| Crystal | Space group | Case | Functional | Result | lab value |
|---|---|---|---|---|---|
| rhombohedral LaCuO₃ | - | - | DFT-LDA | near-Fermi-level density of states (DOS, window half-width ≈ 0.4 eV) 0.274 states/eV per atom | - |
| alpha-copper indium diselenide | - | Be substituting for Cu (BeCu), x_Be = 10% | HSE | computed largest spacing between adjacent energy levels near the Fermi level 0.782 eV; computed gap between the highest occupied and lowest unoccupied levels 0.000 eV | undoped CuInSe2 (chalcopyrite, I-42d): band gap 1.04 eV (300 K) |
| RhCo | P4/mmm, No. 123 | (101) facet, 10.5-Å-thick slab | PBEsol+SOC | net spin moment 1.3 μB/atom | - |
| YTi₆Sn₄ | R3̄m, No. 166 | (101̄1) facet, 14.5-Å-thick slab | GGA-PBEsol | near-Fermi-level density of states (DOS, window half-width ≈ 0.2 eV) 1.235 states/eV per atom | - |